DFT results

amorphous SiO₂ surface with 4.1 OH groups per nm², band of the N-C stretch of CH3 bonded to N (mixed with the skeletal bend at Hf bonded to three N and O; N-C stretch of CH2 bonded to C and N; the higher in wavenumber of 2 such; 2 modes per cell) at the reacting site before the step O-H* + O-Hf(NEtMe)3* → (O)2Hf(NEtMe)2* + HNEtMe (earlier: Hf(NEtMe)4 binds at O-H and loses NEtMe as HNEtMe), cell covering 1.5 square nanometres by PBEsol (remark: not checked against measurements; one small patch, and a learned potential made the glass) -> infrared intensity (per cell, field normal to the surface) 3.7 km/mol
interstitial O in amorphous InGaZnO4 (cooled at 270 K/ps), at a site where it rests at charge 0 as a peroxide ion, with O bonded to Ga at 1.95 Å, Zn at 2.02 Å, and O bonded to Zn at 1.95 Å, In at 2.15 Å by r2SCAN (remark: a learned potential made the glass; not checked against measurements, and a related check on crystals missed; a single hole may be bound too weakly; one site in one model) -> effective correlation energy U -0.34 eV
the aqueous cleavage of the V-O bond of VO(OH)2-OVO(OH)2 (a cluster model of V2O5) by HCl, 3 further explicit waters, etchant at 1 mol/L, its parts already together, a path on which the metal first binds the new group by LC-ωPBE-D3(BJ)/SMD//B3LYP-D4 (remark: this method missed its lab check; the change with temperature is unreliable; the metal has fewer neighbors than in many solids, so may react far more easily than its film; the metal may hold too few waters; ωB97M-V's barriers on metals are below measured ones; forms with a further bridge, which can be much lower, were left out) -> log10 of the Eyring rate per bond in s⁻¹ (80 °C, 1 mol/L of preassociated etchant) 3.4
gas-phase dissociative electron attachment e⁻ + Ru(acac)(cod) → Ru(acac)⁻ + cod, acac: acetylacetonato, cod: 1,5-cyclooctadiene by ωB97M-V//ωB97X-D3(BJ) (remark: not checked against measurements) -> thermochemical threshold energy at 0 K 3.14 eV